Computed values

| Formula | Space group | Functional | Formation energy [eV atom⁻¹] |
|---|---|---|---|
| CeIrIn2 | Cmcm | r2SCAN | -0.66 |